First-principles data

manganese metastannate [Pnma] / r2SCAN+U / elastic constant C11: 337 GPa / elastic constant C12: 120 GPa / elastic constant C13: 136 GPa / elastic constant C22: 288 GPa / elastic constant C23: 113 GPa / elastic constant C33: 284 GPa
Rb2UNpSe6 [Fm-3m] / r2SCAN+rVV10 / E_above_hull: 79 meV atom⁻¹ / cohesive energy: 4.27 eV/atom / density: 5.83 g cm⁻³ / spin-orbit-corrected formation energy per atom: -1.403 eV/atom
MgZn₂Br₆·6H₂O [Immm] / r2SCAN+rVV10 / formation energy from the elements: -1.2 eV/atom
sodium calcium magnesium antimonide (Na₂CaMgSb₂) [Pmc2₁] / r2SCAN+rVV10 / magnitude of the Mg quadrupole coupling constant: 4.01 MHz / max. NQR freq. (Mg): 1.07 MHz
Ag5Cu3F12 [P-62m] / r2SCAN+U / Ag 4d PDOS at E_F (states/eV/Ag atom): 0.82 / Cu 3d PDOS at E_F (states/eV/Cu atom): 0.014 / F 2p PDOS at E_F (states/eV/F atom): 0.12
Rb2Y2SeS3 [P3m1] / r2SCAN+rVV10 / electron effective mass in the ab plane: 0.54 m_0 / electron effective mass m_e* along the c direction: 0.69 m_0
sodium lead neptunium sulfide (Na₃Pb₂NpS₆) [C2/m] / r2SCAN shifted to the HSE06 gap / calculated onset energy in excess of the band gap E_g: 0.04 eV / direct-transition absorption onset at α = 10 × 10⁴ cm⁻¹: 2.25 eV / α_dir(589 nm): 7.4 per μm / limiting efficiency of a 0.5-micrometre-thick solar cell based on the direct absorption spectrum: 32.2 %
ZrVO₂Cl₂ [Pmm2] / r2SCAN+U+rVV10 / electron effective mass along b: 3.1 m_0 / electron mass parallel to the a-axis: 4.3 m_0
CsLiThSe3 [Cmcm] / r2SCAN+rVV10 / occupied Se 4p band center relative to the valence band maximum: -1.15 eV
rubidium magnesium indium phosphide (RbMgInP₂) [C2/m] / r2SCAN+rVV10 / volume per atom: 28 Å³/atom
lanthanum silver gold germanide (LaAgAuGe₂) [I4̄m2] / r²SCAN / incompressibility: 95 GPa
Fe-Pd-Au compound FePd₄Au₃ [P4/mmm] / r²SCAN / unsigned on-site spin magnetic moment (Fe, w/ SOC): 3.44 Bohr magnetons / net μ_spin (SOC): 4.03 μB per formula unit
Ba2Zn15In2 [R-3m] / r²SCAN / formation energy from the elements: -0.2 eV/atom
Y-Sc-Ni-Zn compound YScNi₂Zn [Imm2] / r²SCAN / volume per atom: 17 Å³/atom
Sc-Mg-Ir compound Sc₃MgIr₄ [R3̄m] / r²SCAN / average Bader volume per Sc atom: 9.3 Å^3 / average Bader volume per Mg atom: 5.0 Å^3 / average Bader volume per Ir atom: 24.0 Å^3
C₉H₂₁AuBr₅P [Cc] / r2SCAN+rVV10 shifted to the HSE06 gap / refractive index at 589 nm at 33° to the c axis: 1.96 / refractive index along the b axis at 589 nm: 1.97 / 589 nm refractive index along an indicatrix axis inclined at 38° to a: 2.28
scandium zinc carbide (Sc₃Zn₃C) [Fd3̄m] / r²SCAN / average Bader volume per Sc atom: 11.4 Å^3 / average Bader volume per Zn atom: 19.2 Å^3 / average Bader volume per C atom: 19.6 Å^3
Rb₂H₇P₃O₉ [P1̄] / r²SCAN / energy separation between the two highest valence bands: 0.00 eV
Hf-Cu-Zn compound Hf₅CuZn₄ [P4/mmm] / r²SCAN / electronic DOS at the Fermi energy: 0.52 per eV per atom
BaPt4Zn9 [I4/mcm] / r²SCAN / average Bader volume per Ba atom: 24.5 Å^3 / average Bader volume per Pt atom: 22.2 Å^3 / average Bader volume per Zn atom: 13.0 Å^3
CsPaOsO6 [Imma] / r²SCAN / average Bader volume per Cs atom: 38.6 Å^3 / average Bader volume per Pa atom: 15.9 Å^3 / average Bader volume per Os atom: 9.9 Å^3 / average Bader volume per O atom: 15.3 Å^3
BaSr3Pt [Cmc21] / r2SCAN+rVV10 / ρλ product along the least favorable axis: 100 ×10⁻¹⁶ Ω m²
Sc2IrGa [P4/mmm] / r²SCAN (remark: elastically unstable) / density: 8.29 g cm⁻³
LiUO₂(PO₄)·4H₂O [P4/n] / r2SCAN+rVV10 / elastic constant C11: 103 GPa / elastic constant C12: 5.0 GPa / elastic constant C13: 19.4 GPa / elastic constant C33: 42.4 GPa / elastic constant C44: 8.3 GPa / elastic constant C66: 15.8 GPa